Simulation summary

Within r2SCAN, rubidium uranium gold telluride (RbUAuTe₃) (space group Cmcm) is found to have a density of states within about 0.4 eV of the Fermi energy of 0.316 states/eV per atom, a spin polarization near EF of 88.89 % and a maximum local spin moment of 2.219 μ_B.
Within PBEsol, a Bi_As center in AsCu₃SSe₃ (space group Cm) (1 in 4) is found to have a density of states within about 0.4 eV of the Fermi energy of 0.442 states/eV per atom.
Zr substituting for Ca (site 1 of 3) in SrCa3Mg4 (space group P4/mmm) (8.33% Zr) was studied in r2SCAN, where its density of states within about 0.4 eV of the Fermi energy equals 0.805 states/eV per atom.
A Cd_Si center in B2 ruthenium monosilicide (1 in 16) was studied in PBEsol, where its density of states within about 0.4 eV of the Fermi energy equals 0.186 states/eV per atom.
Within PBEsol, Sc substituting for Ta in TaNbMo2C2 (space group P3m1) (1 in 4) is found to have a density of states within about 0.4 eV of the Fermi energy of 0.393 states/eV per atom.
BaLa4 (space group I4/mmm) was studied in r2SCAN, where its density of states within about 0.4 eV of the Fermi energy equals 1.520 states/eV per atom.
Within r2SCAN+SOC, a B_C center (site 4 of 6) in zirconium tantalum aluminum carbide (Zr₂Ta₂AlC₃) (space group P3m1) (1 in 24) is found to have a density of states within about 0.4 eV of the Fermi energy of 0.292 states/eV per atom.
Within PBEsol, a neutral V_Al center (next to 2 N) in Al₂As₃Ga₆N₅ (space group P1) (32-atom cell) (remark: doubtful: it relaxed to a cell whose proportions differ from the given one's by over 8%) is found to have a density of states within about 0.4 eV of the Fermi energy of 0.174 states/eV per atom.